Simulation summary

When a Ru atom (in C9H9O3Ru; bonded to 7 C, and to Pt of the surface) of the adsorbed product of the step Ru(dmbd)(CO)3 → C9H9O3Ru* + H* (Ru(dmbd)(CO)3 dissociates at a C-H bond of one of the diene's methyls; dmbd = 2,3-dimethylbutadiene) on Pt(111) with a quarter monolayer of O adsorbed at fcc hollows in a (2×2) pattern (adsorbate coverage of 0.94 per nm²) is calculated with r²SCAN ΔSCF on r²SCAN+rVV10 geometries (remark: not checked against measurements; the program warned about the relaxation's electronic state; the product may have lower forms; less sure for a transition metal in a compound), the core-level Ru 3d5/2 binding-energy shift (relative to Ru bonded to 7 C in gaseous Ru(dmbd)(CO)3, after adding the adsorbate-free surface's work function) is -1.02 eV, the initial-state part of the Ru 3d5/2 shift (relative to Ru bonded to 7 C in gaseous Ru(dmbd)(CO)3, after adding the adsorbate-free surface's work function) is 1.29 eV and the final-state (screening) part of the Ru 3d5/2 shift (relative to Ru bonded to 7 C in gaseous Ru(dmbd)(CO)3, after adding the adsorbate-free surface's work function) is -2.31 eV.
We ran HSE06 ΔSCF on r²SCAN+rVV10 geometries on a Ru atom (bonded to 4 O, and to As of the surface) of intact adsorbed RuO4 on clean In0.5Ga0.5As(110) surface (adsorbate coverage of 0.69 per nm²) (remark: not checked against measurements; the alloy is an ordered stand-in; a bond of the surface opens; less sure, as electrons probably drifted into a level that the hole pulls down; less sure for a transition metal in a compound) and found that its ΔBE(Ru 3d5/2) vs. gas-phase RuO4 (reference Ru bonded to 4 O) is -7.28 eV.
We ran PBEsol ΔSCF on r²SCAN+rVV10 geometries on a Ru atom (in O2Ru; bonded to 2 O, and to Cl of the surface) of reacted RuO4 (split into ClO2Ru (with Cl from the slab, on Si) and 2 × O (on Si)) on Cl-terminated Si(111) (one Cl per top-layer Si atom) (adsorbate coverage of 0.87 per nm²) (remark: not checked against measurements; other products may be lower; less sure, as electrons probably drifted into a level that the hole pulls down; less sure for a transition metal in a compound) and found that its ΔBE(Ru 3d5/2) vs. gas-phase RuO4 (reference Ru bonded to 4 O) is -7.59 eV.
When a Ru atom (bonded to 7 C, and to 3 Mo of the surface) of intact adsorbed (2,4-dimethylpentadienyl)(ethylcyclopentadienyl)ruthenium on clean (110) surface of molybdenum (adsorbate coverage of 0.89 per nm²) is calculated with PBEsol ΔSCF on r²SCAN+rVV10 geometries (remark: not checked against measurements; partly dissociated, with a bond stretched by over 18%; less sure for a transition metal in a compound), the core-level Ru 3d5/2 binding-energy shift (relative to Ru bonded to 10 C in gaseous Ru(EtCp)(dmpd), after adding the adsorbate-free surface's work function) is -0.91 eV.